DFT-LDA predicts that Y2PdAu3 (P4mm) has a magnetization M of 0.00 μ_B/atom.
hybrid DFT (HSE06) predicts that monoclinic ZnTiV2O8 (C2/m) has a magnetization M of 0.00 μ_B/atom.
DFT (r2SCAN) gives orthorhombic CaV2O5 (Pmmn) a magnetization M of 0.00 μ_B/atom.
DFT (r2SCAN) gives tetragonal Sc5Ti2Al13 (P4/mmm) (remark: the magnetic order is undecided) a magnetization M of 0.00 μ_B/atom.
rev-vdW-DF2 gives rhombohedral CaSnF6 (R-3) a magnetization M of 0.00 μ_B/atom.
HSE06+D3 gives rhombohedral ordered Bi2Te1.5S1.5 (R3m) a magnetization M of 0.00 μ_B/atom.
DFT (r2SCAN) gives spinel LiRh2O4 a magnetization M of 0.14 μ_B/atom.
DFT (r2SCAN) predicts that rhombohedral HfTi2B6 (R-3m) has a magnetization M of 0.00 μ_B/atom.
DFT (r2SCAN) predicts that tetragonal Zr2Si2AsTe (P4/nmm) has a magnetization M of 0.00 μ_B/atom.
DFT (PBEsol) gives orthorhombic zinc tin nitride (Pna21) a magnetization M of 0.00 μ_B/atom.
DFT (r2SCAN) predicts that V4Mn3Co (Im-3m) has a magnetization M of 0.23 μ_B/atom.
r2SCAN+rVV10 gives monoclinic Tl2ThTe3 (P21/m) a magnetization M of 0.00 μ_B/atom.
DFT (r2SCAN) gives rhombohedral Ir5Ge3 (R-3m) a magnetization M of 0.00 μ_B/atom.
DFT (r2SCAN) gives hexagonal Zr3Nb2Ge3 (P63/mcm) a magnetization M of 0.00 μ_B/atom.
DFT (r2SCAN) gives triclinic trizinc divanadate (P-1) a magnetization M of 0.00 μ_B/atom.
hybrid DFT (HSE06) gives monoclinic CuGaSi2O6 (C2/c) a magnetization M of 0.00 μ_B/atom.
DFT (r2SCAN) gives orthorhombic BaCoAl4 (Pmma) a magnetization M of 0.00 μ_B/atom.
DFT (r2SCAN) gives rhombohedral Na2Ta6C7 (R-3m) a magnetization M of 0.00 μ_B/atom.
r2SCAN+rVV10 gives monoclinic GdSb11As12Te36 (Cm) (remark: the magnetic order is undecided) a magnetization M of 0.12 μ_B/atom.
DFT (r2SCAN) predicts that kotoite-type cobalt(II) orthoborate has a magnetization M of 0.00 μ_B/atom.
r2SCAN+rVV10 predicts that rhombohedral sodium hexafluoroscandate (R-3) has a magnetization M of 0.00 μ_B/atom.
DFT (r2SCAN) predicts that orthorhombic zinc silicon diarsenide (C222) has a magnetization M of 0.00 μ_B/atom.
DFT (r2SCAN) gives trigonal NiPd4Cu (P-3m1) (remark: the magnetic order is undecided) a magnetization M of 0.00 μ_B/atom.
DFT (r2SCAN) predicts that tetragonal W4O11Te2 (I4/mmm) has a magnetization M of 0.00 μ_B/atom.